## amorphous InGaZnO4 (cooled at 3 K/ps), O atom (bonded to 2 In and 1 Ga at 1.83 to 2.14 Å), defect-free, quenched sample 2
r2SCAN with semicore states results
remark: such values missed their lab check; a learned potential made the glass
electric quadrupole coupling constant C_Q of the O-17 nucleus: 5.65 MHz